{"formula": "Rh", "case": "slab cut parallel to the (111) plane, t ≈ 11 Å, outermost Rh atoms replaced with Cu", "xc": "RPBE", "E_vac − E_F [eV]": 4.59}
{"formula": "YNbO4", "sg": "P2/c", "xc": "PBEsol", "E_form [eV atom⁻¹]": -3.25}
{"formula": "Cd₃SSe₂", "sg": "No. 119", "case": "(100) slab, 8.6 Å slab", "xc": "HSE06@PBE", "computed E_gap [eV]": 2.21}
{"formula": "ordered Ga₀.₅Al₀.₅P₀.₇₅As₀.₂₅", "sg": "No. 6", "case": "neutral As vacancy defect (next to 4 Ga), calculated in a cell of 32 atoms", "xc": "PBE+D3", "computed maximum bandgap in the neighbourhood of the Fermi energy [eV]": 0.271, "computed ε(lowest unoccupied) − ε(highest occupied) [eV]": 0.000}